When GaRuSc (space group P-62m, no. 189) is calculated with DFT-r2SCAN, the formation energy per atom is -0.6 eV/atom.
When C26H22N6S8 (space group P-1) is calculated with r2SCAN+rVV10, the formation energy per atom is 0.1 eV/atom.
When GaGe3Ni4Sc2 (space group P-4m2, no. 115) is calculated with DFT-r2SCAN, the formation energy per atom is -0.6 eV/atom.
We ran DFT-r2SCAN on In6Ni6Sc (space group Immm, no. 71) and found that its formation energy per atom is -0.2 eV/atom.
We ran r2SCAN+U on MnO8P2V (space group P2_1/m, no. 11) and found that its formation energy per atom is -2.4 eV/atom.
When NiPt6W (space group I4/mmm, no. 139) is calculated with DFT-r2SCAN, the formation energy per atom is -0.2 eV/atom.
We ran DFT-r2SCAN on Nb13W3 (space group Amm2, no. 38) and found that its formation energy per atom is 0.0 eV/atom.
When C21H36O8 (space group P1, no. 1) is calculated with r2SCAN+rVV10, the formation energy per atom is -0.4 eV/atom.
We ran r2SCAN+rVV10 on Br9In7 (space group Pa-3, no. 205) and found that its formation energy per atom is -0.8 eV/atom.
When BCo3Sc (space group Pm-3m, no. 221) is calculated with DFT-r2SCAN, the formation energy per atom is -0.3 eV/atom.
When Ho3InS6 (space group Pnnm, no. 58) is calculated with DFT-r2SCAN, the formation energy per atom is -2.0 eV/atom.
When Ge2Pu (space group I4_1/amd, no. 141) is calculated with DFT-r2SCAN, the formation energy per atom is -0.5 eV/atom.
When MgSr3Te8Y3 (space group R-3m, no. 166) is calculated with r2SCAN+rVV10, the formation energy per atom is -1.7 eV/atom.
We ran r2SCAN+rVV10 on Bi8PdSr4 (space group Pmm2, no. 25) and found that its formation energy per atom is -0.7 eV/atom.
We ran r2SCAN+rVV10 on Cs4KNaSb2 (space group P-6m2, no. 187) and found that its formation energy per atom is -0.6 eV/atom.
We ran DFT-r2SCAN on PPdY (space group P6_3/mmc, no. 194) and found that its formation energy per atom is -1.4 eV/atom.